Computed values

* a free-standing (100) film of 6 cation layers cut from polar orthorhombic (Pca21) HfO2, polar axis c, with 1 × (O added as a peroxide) on each face per 25 Å² cell: r²SCAN+rVV10 (remark: not checked against measurements) E_surf (mean of both faces, relative to the crystal and free O2 at 0 K) 1.96 J/m2, relative energy ΔE taking the bulk m-phase (P21/c) and isolated O2 at 0 K as zero 559.2 meV per cation, E_rel of the parent crystal (reference: bulk monoclinic P21/c) 44.8 meV per cation, peroxide formation energy per added O, referenced to the clean slab and O2 (negative = exothermic) -0.046 eV, magnitude of the vacuum-level step across the film 0.00 eV, ionisation energy change ΔIE from the bare film (bulk band-edge reference, two-face average) -0.22 eV
* amorphous In-Zn-O with In:Zn = 1:3, In atom (bonded to 6 O; 2.79 Å from the defect) at interstitial H (charge -1; as H on metal; nearest metals Zn at 1.6 Å, Zn at 1.7 Å, In at 2.7 Å, Zn at 2.7 Å and In at 2.8 Å): r²SCAN (remark: such values missed their lab check, which had only other elements; a learned potential made the glass; usually not the lowest form at this charge) C_Q (e²qQ/h) of ¹¹⁵In -84 MHz, quadrupolar asymmetry 0.84
* amorphous Ga-Zn-O with Ga:Zn = 1:2, Zn atom (bonded to 4 O at 1.94 to 2.02 Å) (the 2nd highest in coupling of 3 such), defect-free, quenched sample 2: r²SCAN with semicore states (remark: such values missed their lab check; a learned potential made the glass) ⁶⁷Zn NQCC (C_Q) -6.0 MHz
* zincblende GeSi, interstitial O, ordered model, neutral: r²SCAN + T-matrix and Boltzmann transport (remark: this method missed its lab check; the real, disordered material conducts heat much less well; rough, as an atom is too loosely held to be harmonic) lattice thermal conductivity at 300 K for a defect concentration of 1 × 10¹⁷ cm⁻³ 127 W/(m·K), phononic thermal conductivity at 300 K with 1 × 10¹⁸ defects per cubic centimeter 124 W/(m·K), lattice thermal conductivity κl (300 K, 1e19 defects/cm³) 109 W/(m·K), 300 K lattice thermal conductivity at a defect density of 1E20 cm-3 63.8 W/(m·K), phonon thermal conductivity at 300 K and a defect density of 1 × 10²¹ cm⁻³ 24.0 W/(m·K)
* reaction cyclo[CCCHCHCH]* → CHCHCHCC* on Mo/N-terminated β-Mo2N(001): rev-vdW-DF2 (remark: this method missed its lab check) Ea from the adsorbed reactant 1.26 eV
* silicon-rich hydrogenated amorphous silicon nitride (SiN:H) with 13% H (modelled as Si52N56H16), reaction Si-Si + HF → Si-F + H-Si of one molecule with one Si-Si bond, at one 2.34 Å bond picked as typical, with the attacked Si bonded to 3 N and 1 Si, and the leaving Si to 3 N and 1 Si at angles of 94°, 101° and 129° to the bond: PBE0-D3(BJ) on r²SCAN+rVV10 geometries (remark: the same calculation in r2SCAN+rVV10 missed its lab check on reaction energies; the glass is a bond-switching model; other bonds change too) reaction energy ΔE referenced to the isolated molecule and the bare glass, negative if favorable -0.45 eV
* α-cristobalite SiO2(101) with 4.9 single silanols per nm², C atom (in C7H20HfN3; bonded to 3 H and C; one of 2 alike) of the adsorbed product of the step O-Hf(NEtMe)3* + MeNH2 → O-Hf(NHMe)(NEtMe)2* + HNEtMe (earlier: Hf(NEtMe)4 binds at O-H and loses NEtMe as HNEtMe), coverage 0.61 per nm²: PBEsol ΔSCF on r²SCAN+rVV10 geometries (remark: its lab check passed, but had no case like this; the product may have lower forms) C 1s XPS binding energy referred to the vacuum level of the surface before adsorption and calibrated to a single measured peak 289.75 eV
* homogeneous gas reaction in which TiBr4 and Zn(C2H5)2 swap ligands to yield Ti(C2H5)Br3 and Zn(C2H5)Br: ωB97M-V//ωB97X-D3(BJ) Eckart tunneling coefficient of the highest-lying transition state at 100 °C 1, Eckart tunneling coefficient of the highest-lying transition state at 200 °C 1, Eckart tunneling coefficient of the highest-lying transition state at 300 °C 1, Eckart tunneling coefficient of the highest-lying transition state at 400 °C 1
* F–Ir pair (neutral atoms, isolated), lowest electronic state found, relative to the separate atoms: scalar-relativistic ωB97M-V (remark: not checked against measurements) pair potential V(r) at r = 0.2 Å 10770.2 eV, pair potential V(r) at r = 0.25 Å 6641.4 eV, pair potential V(r) at r = 0.3 Å 4274.9 eV, pair potential V(r) at r = 0.35 Å 2846.9 eV, pair potential V(r) at r = 0.4 Å 1971.6 eV, pair potential V(r) at r = 0.45 Å 1407.6 eV
* Σ11 (113)[1-10] symmetric tilt grain boundary in CsCl-type IrAl: RPBE (remark: not checked against measurements) grain boundary energy 1.235 J/m2
* In-Ga-Zn oxide (amorphous, 5:1:6 metal atomic ratio), O atom (bonded to 1 In and 2 Zn at 2.00 to 2.10 Å), defect-free, quenched sample 2: HSE06 on r²SCAN geometries (remark: such values missed their lab check; a learned potential made the glass) ¹⁷O C_Q 3.57 MHz
* the gas-phase reaction ReBr(CO)5 → ReBr(CO)4 + CO: a collision-limit estimate on ωB97M-V//PBE0-D3(BJ) (remark: not checked against measurements) upper bound on log10(k∞/s⁻¹) at 200 °C 4.4, upper bound on log10(k∞/s⁻¹) at 300 °C 6.8, upper bound on log10(k∞/s⁻¹) at 400 °C 8.5
* Cl occupying the oxygen site in amorphous 3:2:1 In-Ga-Zn oxide, at an O site originally bonded to Ga at 1.86 Å, Ga at 1.95 Å, In at 2.15 Å: HSE06 (relaxed in HSE06) (remark: a learned potential made the glass; not checked against measurements; one site in one model; includes a lasting rearrangement of the glass) energy of the oxygen vacancy filling reaction with half a molecule of Cl2 (defect charge 0 unfilled and +1 filled, Fermi level at the conduction band minimum, negative if favoured) -2.91 eV, energy of the oxygen vacancy filling reaction with half a molecule of Cl2 (defect charge +2 unfilled and +1 filled, Fermi level at the conduction band minimum, negative if favoured) -2.38 eV
* MgF2(110), reaction Mg(NMe2)2* → Mg vacancy + Mg(NMe2)2(g) at a top Mg atom (originally bonded to 5 F), 1.58 nm² cell: r²SCAN+rVV10 (remark: not checked against measurements; a state may be metastable) energy cost of releasing the etch product from the surface into the gas phase 3.78 eV
* electron-impact dissociative attachment of YOBr gas forming YBr and O⁻: r²SCAN-D4//ωB97X-D3(BJ) (remark: not checked against measurements) thermodynamic energy threshold E_thr at 0 K 5.74 eV
* Nb5Ni4P4 (I4/m), r2SCAN structure: PBEsol mean Fermi velocity vF 2.65 ×10⁵ m/s
* freestanding corundum-type Al2O3 (α phase, R-3c) nanosheet with (01-12) faces and a thickness of 8 cation layers, indexed on a 4.8 × 4.8 × 13.0 Å cell, with 1 × (O replaced by 2 F) on each face per 24 Å² cell: r²SCAN+rVV10 (remark: not checked against measurements; the k-mesh can miss a band edge) electron affinity E_vac − EC (bulk EC, avg. of both faces) 2.74 eV
* CH2CCHCCH adsorbed on Mo(110): rev-vdW-DF2 minimum adsorbate–surface C–Mo distance 2.06 Å, minimum adsorbate–surface H–Mo distance 2.04 Å, largest C-H bond length inside the adsorbate 1.16 Å, largest C-C bond length inside the adsorbate 1.47 Å
* the gas-phase dissociative ionization e⁻ + HfF3(NH3) → HfF2(NH3) + F⁺ + 2 e⁻: B2GP-PLYP-D3(BJ)//ωB97X-D3(BJ) (remark: not checked against measurements; the spin-orbit correction may lower a closed shell slightly too much) thermodynamic energy threshold E_thr at 0 K 24.06 eV
* MnP-type NiSi(010) exposed to 7.9 fluorine atoms per nm², deposited randomly, post-deposition annealed, mean of 2 samples, 114 Å² surface cell: LAK + Boltzmann transport (remark: the same calculation in r2SCAN missed its lab check on pure metals) diffuse scattering fraction 1 - p (0 for specular scattering) 0.780, resistivity increase due to surface scattering times film thickness, per surface, for thick films, averaged over the direction of current flow 16.96 μΩ cm nm, excess resistivity × film thickness per surface, thick-film limit, for current flow along [100] 13.85 μΩ cm nm, excess resistivity × film thickness per surface, thick-film limit, for current flow along [001] 20.07 μΩ cm nm
* the reaction CH2C* → CH2* + C* on N-terminated ε-TaN(10-11): harmonic transition-state theory on optB88-vdW//rev-vdW-DF2 (remark: the same calculation in rev-vdW-DF2 missed its lab check on barriers) log10 of the forward rate constant in s⁻¹ at 200 °C -7.1, log10 of the forward rate constant in s⁻¹ at 300 °C -3.6, log10 of the forward rate constant in s⁻¹ at 400 °C -1.1, log10 of the site-normalized backward rate constant in s⁻¹ at unit coverages, 300 °C -1.1
* the product complex of the gas-phase protolysis Pt(CH2CHCH2)2 + HCl → Pt(CH2CHCH2)Cl + CH3CHCH2, singlet: ωB97X-D3(BJ) Pt–C separation for the bond that undergoes scission in the reaction 2.19 Å, bond order (Mayer) of the Pt–C bond broken on going from reactants to products 1.06, H–Cl separation for the bond that undergoes scission in the reaction 3.85 Å, bond order (Mayer) of the H–Cl bond broken on going from reactants to products 0.00, r_Pt–Cl (bond formed during the reaction) 2.33 Å, Mayer bond index of the Pt-Cl bond that the reaction creates 0.75
* the reaction cyclo[C(CHCH)CCHCHCH]* + O* → cyclo[C(CCH)CCHCHCH]* + OH* on Rh(211): harmonic transition-state theory on rev-vdW-DF2 (remark: this method missed its lab check on barriers) log10 of the forward rate constant in s⁻¹ at 200 °C, per site at unit coverages 0.6, log10 of the forward rate constant in s⁻¹ at 300 °C, per site at unit coverages 2.9, log10 of the forward rate constant in s⁻¹ at 400 °C, per site at unit coverages 4.5, log10 of the site-normalized backward rate constant in s⁻¹ at unit coverages, 300 °C -0.2
* Cr–Xe pair (neutral atoms, isolated), lowest electronic state found, head-on collision, by centre-of-mass energy: scalar-relativistic r²SCAN (remark: not checked against measurements) apsis of the collision at 1 eV 2.375 Å, apsis of the collision at 3 eV 2.093 Å, apsis of the collision at 10 eV 1.764 Å, apsis of the collision at 30 eV 1.458 Å, apsis of the collision at 100 eV 1.140 Å, apsis of the collision at 300 eV 0.874 Å